Crystal, Symmetry, Functional, Volume-normalised absorption cross-section of a small spherical particle in water over 400–700 nm [μm²/μm³], Volume-normalised absorption cross-section of a small spherical particle in water over 700–1350 nm [μm²/μm³]
Rh6IrPd, "C2/m, #12", r2SCAN, 6.5, 1.4
Sc4Rh7P6, "Im-3m, #229", r2SCAN, 12, 4.2
Ca3Ag2Au4, C2/m, r2SCAN, 31, 8.9
V2W3Mo2, "C2/m, #12", r2SCAN, 11, 4.0